Simulation summary

| formula | symmetry | case | theory | remark | result |
|---|---|---|---|---|---|
| tetragonal Zr5BN4(110) surface | No. 87 | terminated by ZrN over ZrN and ZrB | DFT (r2SCAN) | - | surface energy 2.02 J m-2 |
| BaCa2P2 | P-3m1 | (0001) surface, ending in Ca over P, from the bulk band edges | hybrid DFT (HSE06) | - | electron affinity (EA) 1.15 eV |
| Cr2AlB2 MAB phase(110) surface | - | terminated by a half-occupied layer of Al over B | DFT (r2SCAN) | - | E_vac − E_F 4.57 eV |
| monoclinic Ca2Fe7O11(001) surface | No. 12 | terminated by O over Fe, from the bulk band edges | hybrid DFT (HSE06) | - | ionisation energy 5.51 eV |
| orthorhombic YMoC2 | No. 62 | isolated La solute atom | DFT (r2SCAN) | it replaces Y | heat of solution ΔH_sol at the solubility limit 1.07 eV; change in volume on solute incorporation 6.0 Å³ per solute atom |
| tetragonal AgMg2GaS4 | No. 121 | S vacancy (V_{S}) | r²SCAN with HSE06 band edges | - | no. of unpaired e⁻ (charge +2) 0.00; no. of unpaired e⁻ (charge 0) 0.00; no. of unpaired e⁻ (charge -1) 1 |
| Zr3C2N | P-3m1 | (10-11) surface, ending in half a plane of Zr over C, Zr and N | DFT (r2SCAN) | - | E_vac − E_F 2.40 eV |
| Cu2ZnSi0.5Sn0.5S4 | No. 31 | statistically disordered mixed crystal | DFT (r2SCAN) | - | formation energy from the elements -0.61 eV atom⁻¹ |
| tetragonal MgHg4Te5(001) surface | No. 119 | terminated by a half-occupied layer of Hg over Te and Mg, from the bulk band edges | hybrid DFT (HSE06) | - | electron affinity (EA) 4.87 eV |
| zinc-blende GaAs | No. 216 | Si–vacancy defect pair (Si_{As}–V_{Ga}) | hybrid DFT (HSE06) | Si_As–v_Ga can rearrange into a lower defect | ε(2-/3-) − E_v 1.13 eV; E_c − ε(2-/3-) 0.22 eV |
| CaCu5-type NdPt5(0001) surface | - | terminated by NdPt2 over 3 Pt | DFT (r2SCAN) | - | E_vac − E_F 4.65 eV |
| rhombohedral MgAl2Se4 | No. 166 | interstitial Al (Al_{i}) | r²SCAN+rVV10 with HSE06 band edges | further charges may be stable | ε(3+/2+) − E_v 0.53 eV; E_c − ε(3+/2+) 1.55 eV; ε(2+/+) − E_v 0.68 eV; E_c − ε(2+/+) 1.41 eV; ε(+/0) − E_v 2.04 eV; donor ionization energy (+/0) 0.04 eV |
| tetragonal HfRh4Zn2Si(001) surface | No. 123 | terminated by a half-occupied layer of ZnSi over 2 Rh | DFT (r2SCAN) | - | E_vac − E_F 4.42 eV |
| monoclinic Sr6Sc2Al4O15(201) surface | No. 5 | terminated by O (out of SrAlO) over SrO, SrAl (out of SrAlO) and O and, on the other side, terminated by O (out of SrAlO) over SrAl (out of SrAlO) and O | DFT (r2SCAN) | - | average surface energy 1.49 J m-2; energy of occupied surface states above the valence band maximum 1.80 eV; lowest empty surface level below the bottom of the conduction band 0.78 eV; average of the principal surface stresses (mean of both faces, tension positive) -0.2 N/m |
| BiScS3 | P21/m | (10-2) surface, ending in S over ScS | r²SCAN+rVV10 | - | average surface stress (f_xx + f_yy)/2 (positive in tension) 0.7 N/m |
| monoclinic BiS2(001) surface | No. 12 | terminated by S over Bi, S and S, from the bulk band edges | r²SCAN+rVV10 | - | ionisation energy 5.25 eV |